First-principles data

| compound | space group | case | theory | remark | result |
|---|---|---|---|---|---|
| H_i defect in amorphous In-Sn-Zn oxide, cation ratio In:Sn:Zn = 3:1:2 | - | E_F − E_CBM = 0, Δμ = 0 with respect to ½H2 | HSE06 (relaxed in HSE06) | a learned potential made the glass; the activation energy is too high, to judge by measurements on In-Ga-Zn oxides | standard deviation across samples of the minimum formation energy plus long-range diffusion barrier, charge +1 0.11 eV |
| amorphous InGaZnO4 generated with a cooling rate of 3 K/ps | - | O atom (bonded to 2 In, 1 Ga and 1 Zn; 3.08 Å from the defect) at an O vacancy with one H 2.3 Å away (charge -1; as H on metal; the missing O was bonded to 2 In and 1 Ga; the metals nearest to the vacant site are Ga at 1.4 Å, In at 1.8 Å, In at 2.2 Å, Ga at 3.3 Å and Zn at 3.5 Å) | HSE06 on r²SCAN geometries | such values missed their lab check; a learned potential made the glass; metals trap two of the electrons, and in HSE06 such forms are almost never as stable as charge +1 | ¹⁷O QCC (C_Q) 2.74 MHz |
| bare 2×2-reconstructed Si(111) containing adatoms and rest atoms, following bromine adsorption to 1.3 × 10¹⁴ cm⁻² | - | reaction 1/2 Br2(g) → Br(surface), periodic surface cell, 1.53 nm² in area | HSE06//r²SCAN+rVV10 | r2SCAN+rVV10 missed its lab check on metals | mean energy of reaction for building up this coverage from zero -2.27 eV |
| a-InGaO (In:Ga = 2:1) | - | O atom (bonded to 2 In and 1 Ga; 2.73 Å from the defect) at an O vacancy with one H 4.4 Å away (charge +1; as H on metal; the missing O was bonded to 1 In and 2 Ga; the metals nearest to the vacant site are Ga at 2.1 Å, Ga at 2.5 Å, In at 2.7 Å, In at 3.1 Å and Ga at 3.2 Å) | HSE06 on r²SCAN geometries | such values missed their lab check; a learned potential made the glass | ¹⁷O QCC (C_Q) 5.27 MHz |
| (10-10) LaCl3 | - | ligand transfer Cl* + HCOOH → HCOO* + HCl, which hands HCOO to a top La atom (originally bonded to 8 Cl), periodic surface cell, 1.96 nm² in area | transition-state theory on ωB97M-V//r²SCAN+rVV10 | r2SCAN+rVV10 missed its lab check on barriers | log10 of the rate of passing over the activation barrier in s⁻¹ per available site, gas reactant at 1 Torr, 250 °C -1.6; log10 of the rate of passing over the activation barrier in s⁻¹ per available site, gas reactant at 1 Torr, 350 °C -1.2; log10 k_ads→TS (s⁻¹) at 150 °C, adsorbed state as reactant -3.7; log10 k_ads→TS (s⁻¹) at 250 °C, adsorbed state as reactant -0.6; log10 k_ads→TS (s⁻¹) at 350 °C, adsorbed state as reactant 1.5 |
| interstitial C at the Σ27 35.4° asymmetric GB (1 -4 1)/(-11 -4 5) in fcc Ir | - | site 76 of 148, sorted from most to least stable with an ML potential, 1.06 solute atoms nm⁻² | LAK + Landauer transport | the same calculation in r2SCAN missed its lab check on pure metals' clean boundaries; the solute changed the boundary's structure | solute-induced increase in specific grain boundary resistance 0.056 fΩ m²; specific resistance 0.705 fΩ m²; mean electron reflectance with the (1 -4 1) grain as the incident side 58.9 %; mean electron reflectance with the (-11 -4 5) grain as the incident side 58.2 %; conductance per area from the Landauer formula 0.8302 ×10¹⁵ S/m² |
| extra scandium atom in organosilicate glass (SiCOH) in which every Si bears one methyl group | - | charge state +1, E_F at midgap, averaged over the lowest-energy site of each cell | PBEsol on r²SCAN geometries | not checked against measurements; the glass is a bond-switching model | formation energy in the Sc-rich limit (bulk Sc reference) -0.20 eV; solution energy with a gas-phase Sc atom as reference -4.73 eV |
| reaction Rh(CH2CHCHCH2)(Cp)* → Rh(cyclo[CCHCHCHCH])(CH2CHCHCH2)* + H* on Rh(211) precovered with 7.9 NH per nm² | - | slab area 1.78 × 10⁻¹⁴ cm² per cell | RPBE//rev-vdW-DF2 | the reactant is unbound in this method, so this means little | E_a from the adsorbed reactant 2.50 eV |
| reaction Ru(C2H5)Cp(CO)2* → Ru(C2H5)(CO)2* + (Cp)* on Ru(0001) precovered with 5.0 C2H5 per nm² | - | slab area 1.59 × 10⁻¹⁴ cm² per cell | harmonic transition-state theory on RPBE//rev-vdW-DF2 | the layer rearranges into a higher form than its reference, and a lower one may exist; the search may have missed a lower arrangement of the layer; only an estimate, as no saddle converged; may be too fast, as any rise to the separated fragments isn't counted; the reactant is unbound in this method, so this means little | log10 of the forward rate constant in s⁻¹ at 200 °C 6.7; log10 of the forward rate constant in s⁻¹ at 300 °C 8.4; log10 of the forward rate constant in s⁻¹ at 400 °C 9.6 |
| MoSi2 | I4/mmm | Cl interstitial defect, lowest-energy site, Cl coordinated by 2 Mo and 6 Si, Cl from HCl with H2 as by-product | r2SCAN | not checked against measurements | solution energy without ZPE correction 9.22 eV; heat of solution with zero-point correction 9.25 eV |
| Mo2C | Pbcn | Cl interstitial defect, in 1 bar HCl + 1 bar H2, provided no compound precipitates | r2SCAN | not checked against measurements; the lowest interstitial has a host atom off its site, which may take a high barrier to reach; in the undisturbed crystal it would dissolve less, bind to vacancies more strongly and perhaps move faster | common logarithm of the equilibrium Cl-to-host atom ratio in solid solution at 100 °C -84.8; common logarithm of the equilibrium Cl-to-host atom ratio in solid solution at 400 °C -49.5; common logarithm of the equilibrium Cl-to-host atom ratio in solid solution at 800 °C -33.0 |
| α-Al2O3 | - | complex formed by a substitutional C impurity at the O site and a substitutional La impurity at the Al site, charge state 0 | r2SCAN | such values missed their lab check | initial-state O 1s BE shift vs. pristine bulk (one atom at 3.0 Å from the defect center, lower-valued of 2 distinct environments there) -0.46 eV; O 1s BE shift vs. defect-free bulk in the initial-state approximation (single atom 3.0 Å from the defect centre, higher-valued of 2 environments at this distance) -0.09 eV; O 1s initial-state CLS (binding-energy scale, perfect-crystal reference) of one atom at a distance of 3.1 Å from the defect centre -0.25 eV; O 1s initial-state CLS (binding-energy scale, perfect-crystal reference) of one atom at a distance of 3.3 Å from the defect centre -0.09 eV; O 1s initial-state CLS (binding-energy scale, perfect-crystal reference) of one atom at a distance of 3.5 Å from the defect centre -0.55 eV |
| zinc-blende GaAs | F-43m | complex formed by a Ga-on-As antisite defect and a substitutional N impurity at the As site, charge -2, Cs symmetry, local vibrational mode: the 2nd highest of 3 | RPBE at r²SCAN's lattice | - | vibrational wavenumber in the harmonic approximation using a cell with 64 sites and a single k point 438 cm^-1 |
| α-quartz SiO2 (0001) face, 9.7 geminal silanols per square nanometre, after adding 0.7 HF units per square nanometre | - | recoil ejection of SiF(OH) from the surface, single-trajectory MD, 18.82 eV recoil of the whole SiF(OH) group along the outward surface normal, 2 Si-O bonds to the surface, Si 3.17 Å below the highest atom, 1.44 nm² cell, 0 K, departing fragment including ligands taken along by the kicked atoms and excluding any that broke off | r²SCAN molecular dynamics | may be off, as the trajectory didn't conserve energy well | maximum decelerating force on the outgoing fragment 9.99 eV/Å; height gained by the departing fragment at the maximum pull-back force 1.01 Å |
| monoclinic HfO2 | - | complex formed by a substitutional N impurity at the O site and an O vacancy, O sites: CN = 4 to Hf, d_avg = 2.20 Å, and CN = 3 to Hf, d_avg = 2.08 Å, M = 1 μB (q = 0), 0 μB (q = -1), metastable at q = -1 | DD-r²SCAN | such values missed their lab check | reorganisation energy λ for q = 0, starting at the q = -1 equilibrium geometry 1.06 eV; S (q = 0, from the q = -1 geometry) 34; effective phonon frequency ħΩ for charge state 0 in the 0/-1 configuration coordinate diagram 25 meV; reorganisation energy λ for q = -1, starting at the q = 0 equilibrium geometry 0.98 eV; S (q = -1, from the q = 0 geometry) 32; effective phonon frequency ħΩ for charge state -1 in the 0/-1 configuration coordinate diagram 24 meV |
| a-GaZnO (Ga:Zn = 5:1) | - | Ga atom (neighbours O at 1.89, 1.90, 1.97 and 1.99 Å; H at 1.70 Å; nearest metal Zn at 2.76 Å; 1.7 Å from the defect) at an O vacancy with one H 2.4 Å away (charge -1; as H on metal; the missing O was bonded to 3 Ga; the metals nearest to the vacant site are Ga at 1.5 Å, Ga at 1.7 Å, Ga at 2.1 Å, Ga at 3.1 Å and Zn at 3.4 Å) | HSE06 on r²SCAN geometries | such values missed their lab check; a learned potential made the glass; metals trap two of the electrons | ⁷¹Ga quadrupolar coupling constant C_Q 17.3 MHz; quadrupole asymmetry parameter η 0.62 |
| a-GaZnO (Ga:Zn = 1:2) | - | Zn atom (bonded to 4 O; 3.75 Å from the defect) at an O vacancy (charge 0; the missing O was bonded to 1 Ga and 3 Zn; nearest metals Zn at 1.4 Å, Zn at 1.8 Å, Zn at 1.8 Å, Ga at 3.2 Å and Zn at 3.2 Å) | HSE06 on r²SCAN geometries | such values missed their lab check; a learned potential made the glass; includes a lasting rearrangement of the glass | ⁶⁷Zn quadrupolar coupling constant C_Q 34.3 MHz |
| free-standing ZrO2 slab (parent phase: polar orthorhombic Pca21, orientation: (010), cation layers: 6) | - | polar c direction, nothing adsorbed, each 54 Å² 2×1 cell with 1 O vacancy and 1 Sr in place of Zr, Sr in the second cation plane from the top | one-shot HSE06 on r²SCAN+rVV10 orbitals and geometries | not checked against measurements | dopant solution energy (rocksalt SrO consumed, monoclinic ZrO2 formed) -0.082 eV per Sr |
| scandium-doped HfO2, monoclinic P21/c polymorph, 12.5% cation-site substitution, 3.12% of O sites vacant as compensation | - | 0% biaxial strain relative to the polar phase's (001) plane, lowest-energy orientation for this phase, one Hf28Sc4O62 SQS cell | LDA | not checked against measurements | mean static relative permittivity at constant strain 16.8; clamped static out-of-plane κ for the long axis along the film normal and the 2-fold axis in the film plane 14.7; one third of the trace of the optical dielectric tensor 4.92; lowest principal static dielectric constant at constant strain 14.4; intermediate principal static κ at fixed strain 17.9; highest principal static k value at fixed strain 18.2 |
| HfZrO4 | Pc | complex formed by a substitutional Mg impurity at the Hf site and a substitutional Ti impurity at the Hf site, polar orthorhombic phase, alternating Hf/Zr (001) layers, charge state -2 | r2SCAN | such values missed their lab check | O 1s initial-state CLS (binding-energy scale, perfect-crystal reference) of one atom at a distance of 4.1 Å from the defect centre -0.65 eV |
| ZrSiO4 | I4_1/amd | substitutional C impurity at the Zr site | DD-RSH-CAM | - | C–O nearest-neighbour bond length for charge +4 1.27 Å; distance of the C atom from the lattice site, charge +4 1.52 Å; C–O nearest-neighbour bond length for charge +3 1.26 Å; distance of the C atom from the lattice site, charge +3 1.55 Å; C–O nearest-neighbour bond length for charge +1 1.26 Å; distance of the C atom from the lattice site, charge +1 1.49 Å |
| Ca+Ta co-substituted ZrO2 with the tetragonal P42/nmc structure (cation-site fractions: 6.25% Ca, 12.5% Ta) | - | σ = 0, single SQS configuration, Zr26Ta4Ca2O64 | HSE06 on r²SCAN+rVV10 geometries | the same calculation in r2SCAN+rVV10 missed its lab check | energy above the polar orthorhombic phase (Pca2_1) 25.1 meV per formula unit |
| fourth transition state in the aqueous cleavage of the Si-Si bond of SiF3-SiH3 (a cluster model of silicon) by NH2O⁻ | - | 3 further explicit waters, etchant at 1 mol/L, associative path; at this point: Si-O forms | ωB97M-V/SMD//B3LYP-D4 | - | bond order (Wiberg) of the Si–Si linkage to the departing fragment 0.86; intrinsic atomic orbital (IAO) charge on the Si center 1.62 e; IAO atomic charge on the departing Si atom 0.25 e; Si-O WBO (bond being formed) 0.17 |
| reaction SiH3N(CH3)2* → N(CH3)2* + SiH3* on Si-terminated IrSi(011) (axes b < a < c) precovered with 5.1 F per nm² | - | slab area 1.57 × 10⁻¹⁴ cm² per cell | harmonic transition-state theory on r²SCAN+rVV10//rev-vdW-DF2 | the same calculation in rev-vdW-DF2 missed its lab check on clean surfaces' barriers; the surface itself rearranges; any barrier to entering the layer is left out; only an estimate, as no saddle converged; may be too fast, as any rise to the separated fragments isn't counted | log10(s_r) at 300 °C, with s_r the reactive sticking coefficient without blocking by the layer -2.4 |